| Compound | Space group | Case | Theory | Remark | Result |
|---|---|---|---|---|---|
| Zr3Sn4Sb2 | No. 5 | - | DFT (r2SCAN) | - | enthalpy of formation -0.49 eV per atom |
| MnSnI4 | No. 12 | - | r²SCAN+rVV10 | - | volume per atom 37.3 Å³/atom |
| LiCu2SbS4 | I-42m | - | DFT (r2SCAN) | - | ρ_calc 3.97 g/cm^3; formation energy ΔEcp relative to the most competing phases 14 meV atom⁻¹; cohesive energy Ec 3.50 eV per atom |
| CaCoC2 | Amm2 | - | DFT (r2SCAN) | - | volume per atom 12.6 Å³/atom |
| NaZn2InTe4 | No. 121 | - | the study of doping limits (r²SCAN, against HSE06's band edges) | - | upper limit of the Fermi level under n-type doping, measured down from the CBM 0.423 eV; p-type Fermi level limit above Ev 0.90 eV |
| Ca8Fe5Al3O20 | No. 1 | - | r²SCAN+U | - | ρ_calc 3.89 g/cm^3; formation energy ΔEcp relative to the most competing phases 13 meV atom⁻¹ |
| TaMoB | Cmcm | (150) surface | DFT (r2SCAN) | - | surface energy σ 3.36 J m⁻² |
| (11-2) Sr2InRuO6 surface | No. 12 | - | DFT (r2SCAN) | may be polar | surface energy σ 1.38 J m⁻² |